Simulation summary

Formula, Symmetry, Case, Method, Remark, Result
barringerite (Fe2P), -, -, r²SCAN+rVV10, doubtful, average DOS within approximately ±0.4 eV of the Fermi level 0.573 states/eV per atom; electron spin polarization in an energy window around E_F -62.06 %
Ga5AsSb4, I-4, "(100) surface, 14.3 Å film", MACE-MPA-0 (machine-learned potential), -, surface energy σ 0.6 J/m2
TaNbCN, No. 25, "B at the C position (next to 2 Nb and 4 Ta), 1 in 8", r2SCAN, -, average DOS within approximately ±0.4 eV of the Fermi level 0.539 states/eV per atom
Ca3Au3PSb2, No. 174, "S at the Sb position (next to 6 Au and 3 Ca), 16.7% S", PBEsol, -, average DOS within approximately ±0.4 eV of the Fermi level 0.158 states/eV per atom
ordered In0.75Ga0.25Se, No. 6, -, r²SCAN+D3(BJ), -, hole eff. mass (directional harmonic avg.) 0.202 m0
ordered Sc0.75In0.25N, No. 47, "neutral Li interstitial, 32-atom cell, from the pure elements", AM05, doubtful: it includes the strain energy of another functional's geometry, formation energy E_f 2.5 eV
yttrium cobalt boride (YCo4B), No. 191, "La at the Y position (20-fold site), 1 in 6", PET-OMat-S (machine-learned potential), -, substitutional energy 0.5 eV
CaGa, Cmcm, -, vdW-DF-cx, -, average DOS within approximately ±0.2 eV of the Fermi level 0.447 states/eV per atom
ferroelectric NaNO2, -, "neutral O-site vacancy, 32-atom cell, from the pure elements", r2SCAN, -, formation energy E_f 2.6 eV
intermetallic Cu5Zn2, No. 166, "(11-20) facet, 5.3 Å film", r2SCAN, -, average DOS within approximately ±0.2 eV of the Fermi level 0.297 states/eV per atom
MoSeTe, -, two-dimensional crystal, PBE+SOC, doubtful, E_vac − E_VBM 4.7 eV
B20 CoGe, No. 198, "(001) facet, 9.2 Å film", PBEsol, -, work function 4.6 eV
Hf3TiC2N2, P4mm, "F substituting for N (next to 2 Hf and 4 Ti), 1 in 8", AM05, -, average DOS within approximately ±0.4 eV of the Fermi level 0.254 states/eV per atom
Ge2AsP, Cm, "sheet, 2 layers", PBE+D3(BJ), -, avg. NN distance r_NN 2.392 Å; thickness d from the bottommost to the topmost atom 11.35 Å; average interlayer distance d 6.343 Å
Ga2Al3P4As, No. 8, -, revPBE, doubtful, conduction-band effective mass 0.34 m0
gallium vanadium germanide (GaVGe2), No. 156, -, PET-OMat-S (machine-learned potential), -, shear modulus (VRH average) 12.10 GPa; E_Hill 34.01 GPa; elastic stiffness coefficient c11 85.64 GPa; elastic stiffness coefficient c12 69.43 GPa; elastic stiffness coefficient c13 29.61 GPa; elastic stiffness coefficient c33 112.7 GPa
tetrataenite (NiFe), -, "(110) facet, 7.0 Å film", EAM (force field), -, surface energy σ 1.7 J/m2
titanium niobium silicide (TiNbSi4), No. 22, "(110) facet, 4.2 Å film", rev-vdW-DF2, doubtful: it includes the strain energy of another functional's geometry, surface energy σ 2.1 J/m2
molybdenum rhenium sulfide (Mo3ReS8), No. 25, "Se at the S position (site 1 of 4), 1 in 16", PBE, doubtful: it includes the strain energy of another functional's geometry, substitutional energy 0.3 eV
WMo3Se2Te6, No. 6, -, PBE+D3(BJ), -, heat of formation -0.3 eV atom⁻¹
MoW3Se6Te2, -, two-dimensional crystal, r2SCAN, doubtful, E_vac − E_VBM 5.0 eV
tantalum tungsten nitride (Ta3WN4), No. 187, -, PBE, -, elastic stiffness coefficient c33 731.0 GPa; elastic stiffness coefficient c44 175.6 GPa; isotropic Poisson ratio (VRH) 0.251
Cs2PO3F, Pnma, -, SevenNet-0 (machine-learned potential), -, heat of formation -2.4 eV atom⁻¹
ordered SnS0.5Se0.5, No. 11, "two-dimensional crystal, 2 layers", HSE06@PBE, -, theoretical lowest direct band-gap energy E_dir 1.403 eV